Calculated properties

| crystal | case | functional | remark | Cl 2p3/2 core-level shift (CLS) from the line of Cl bound to H in gas-phase HCl [eV] |
|---|---|---|---|---|
| bare (100)-oriented silicon surface with asymmetric dimers in a primitive (2×2) pattern | Cl atom (bonded to Si of the surface; one of 2 alike) of reacted WCl5 (split into Cl3W (on Si) and 2 × Cl (on Si)), coverage 0.85 per nm² | HSE06 ΔSCF on r2SCAN+rVV10 geometries | not checked against measurements; other products may be lower | -3.39 |